formula & symmetry & case & functional & E$_{form}$ [eV] \\
\hline
Zn$_4$Cu$_7$Ni & P$\bar{1}$, triclinic & V$_{Zn}$[0] (site 2 of 2), relative to the pure elements, supercell of 24 atoms & PET-OMat-S (machine-learned potential) & 1.21 \\